Al2ZrO5 [Cmcm], biaxial ε_∥ = +2%, (001) plane
functional: rev-vdW-DF2
calculated band gap: 4.76 eV

LuCl3 [P63/m], on the lattice of LaCl3
functional: HSE03
calculated band gap: 5.52 eV

GaPN2O [Cm]
functional: HSE06@PBE
calculated band gap: 5.60 eV

HfZr2TiO8 [I-4], +3% uniaxial strain along [001], other dimensions held
functional: GGA-PBEsol
calculated band gap: 3.37 eV

Si3CSn2 [P3m1], biaxial ε_∥ = +3%, (0001) plane
functional: LDA
calculated band gap: 0.00 eV

Li4TiCO6 [C2], biaxial ε_∥ = -3%, (001) plane
functional: HSE
calculated band gap: 6.22 eV

tellurium dioxide (TeO2) [P4_32_12], biaxial ε_∥ = -0.8%, (001) plane
functional: GGA-PBE
calculated band gap: 2.83 eV
expt.: unstrained TeO2 (α, P41212): optical gap = 3.75 eV

NbWS4 [R3m], at 1.5 GPa
functional: LDA
calculated band gap: 0.00 eV